Simulation summary

SrSiO3 [Pm-3m]; DFT (r2SCAN); clamped-ion permittivity ε_∞ computed with the r2SCAN functional 3.67
monoclinic Ga₂Te₃ [Cc, no. 9]; DFT (r2SCAN); clamped-ion permittivity ε_∞ computed with the r2SCAN functional 9.94
monoclinic ZrLu₂O₅ [C2/c, no. 15]; DFT (r2SCAN); clamped-ion permittivity ε_∞ computed with the r2SCAN functional 4.07
tetragonal ZnAg₂SiTe₄ [I4̄, no. 82]; DFT (r2SCAN); clamped-ion permittivity ε_∞ computed with the r2SCAN functional 9.25
chalcopyrite GaAgSe₂; DFT (r2SCAN); clamped-ion permittivity ε_∞ computed with the r2SCAN functional 7.77; vs experimental value: electronic permittivity 6.8 (298 K)
tetragonal In₂CdSe₄ [I4̄2m, no. 121]; DFT (r2SCAN); clamped-ion permittivity ε_∞ computed with the r2SCAN functional 6.65
Li2ZnSnS4 [Pc]; DFT (r2SCAN); clamped-ion permittivity ε_∞ computed with the r2SCAN functional 4.64
orthorhombic V₃YO₉ [C222₁, no. 20]; DFT (r2SCAN); clamped-ion permittivity ε_∞ computed with the r2SCAN functional 3.84
SrGeO3 [P21/c]; DFT (r2SCAN); clamped-ion permittivity ε_∞ computed with the r2SCAN functional 3.08
Ag2HgSnSe3S [P1]; DFT (r2SCAN); clamped-ion permittivity ε_∞ computed with the r2SCAN functional 9.26
orthorhombic SnAg₂Se₃ [Cmc2₁, no. 36]; DFT (r2SCAN); clamped-ion permittivity ε_∞ computed with the r2SCAN functional 10.87
monoclinic BaSiO₃ [P2₁/c, no. 14]; DFT (r2SCAN); clamped-ion permittivity ε_∞ computed with the r2SCAN functional 2.95
tetragonal SnCd₂S₄ [I4̄2m, no. 121]; DFT (r2SCAN); clamped-ion permittivity ε_∞ computed with the r2SCAN functional 5.18
monoclinic Mn₂MoP₁₂ [C2/c, no. 15]; DFT (r2SCAN); clamped-ion permittivity ε_∞ computed with the r2SCAN functional 19.57
Cd2ZnO3 [Imm2]; DFT (r2SCAN); clamped-ion permittivity ε_∞ computed with the r2SCAN functional 7.31
orthorhombic PbK₂Cl₄ [Pbam, no. 55]; DFT (r2SCAN); clamped-ion permittivity ε_∞ computed with the r2SCAN functional 2.90